Calculated properties

* rhombohedral RaFeO3 [R3m]: r2SCAN+U calculated least direct gap 1.12 eV, calculated band gap with spin-orbit coupling 1.04 eV